Simulation summary

Task: estimate the r2SCAN result for a N_i center in alpha-quartz SiO2 (q = 0, point group C1).
Answer: N-O bond distance at the defect site 1.317 Å and net μ_spin 1 μB

Q: What does r²SCAN+rVV10 give for a surface Mo atom (bonded to 2 N; 0.4 Å below the surface's top heavy atom; one of 8 alike) of clean β-Mo2N(001) surface?
A: The d_Mo-N is 2.16 Å.

Task: estimate the transition-state theory on ωB97M-V//r²SCAN+rVV10 result for the reaction N-H* + N-Si(SiCl3)Cl2* → (N)2Si(SiCl3)Cl* + HCl (later ligand exchange; following N-H* + Si2Cl6 → N-Si(SiCl3)Cl2* + HCl; the grafted Si is bonded to one NH of the surface; SiCl3 = trichlorosilyl) on β-Si3N4(0001) terminated with 6.0 NH2 and 6.0 NH groups per nm² (1.50 nm² supercell) (remark: r2SCAN+rVV10 missed its lab check on barriers; may be largely strain; the products lie above the transition state; the saddle may be that of another motion).
Answer: log10(k/s⁻¹) at 100 °C -5.4, log10(k/s⁻¹) at 200 °C -1.2, log10(k/s⁻¹) at 300 °C 1.5 and log10(k/s⁻¹) at 400 °C 3.4

Q: What does LDA give for charge-compensated Y-doped tetragonal HfO2 (P42/nmc) with Y on 12.5% of cation sites and vacancies on 3.12% of O sites (0% biaxial strain relative to the polar phase's (001) plane, lowest-energy orientation for this phase, one Hf28Y4O62 SQS cell) (remark: not checked against measurements; the tetragonal cell is distorted, and is tetragonal only on average)?
A: The mean optical dielectric constant is 5.02.

Q: What does r²SCAN on HSE06 geometries give for the B_C–F_i center in 4H-SiC (4H polytype, charge +1, spin 1/2, on the quasi-cubic site of C, about Cs symmetry, nucleus: B with 1 F at 1.43 Å and 3 Si at 1.92 to 2.08 Å, part of the defect and with the most spin)?
A: The e²qQ/h for ¹¹B is -3.54 MHz and the integrated spin magnetization in the atom's Voronoi volume is 0.358 electrons.

Q: What does r2SCAN give for an O atom (bonded to 2 In and 2 Ga; 3.15 Å from the defect) at an O vacancy (charge 0; the missing O was bonded to 1 In, 1 Ga and 2 Zn; nearest metals Zn at 1.5 Å, Ga at 2.0 Å, Zn at 2.3 Å, In at 2.9 Å and Ga at 3.3 Å) in amorphous InGaZnO4 (remark: such values missed their lab check; a learned potential made the glass)?
A: The ¹⁷O C_Q is -2.11 MHz and the quadrupole asymmetry parameter η is 0.65.

Task: estimate the B2GP-PLYP-D3(BJ)//ωB97X-D3(BJ) result for the gas-phase dissociative ionization e⁻ + TiCpBr3 → TiBr3 + Cp⁺ + 2 e⁻ (remark: not checked against measurements).
Answer: 0 K thermochemical threshold energy 11.84 eV

Task: estimate the r²SCAN-D4//ωB97X-D3(BJ) result for an oxidative-addition intermediate in the homogeneous gas reaction between Ni(CO)3 and HI that produces NiHI(CO)3 (spin multiplicity 1, containing both the breaking and the forming bonds) (remark: not checked against measurements).
Answer: H_rel (298 K, separated reactants as zero) -41.7 kJ mol⁻¹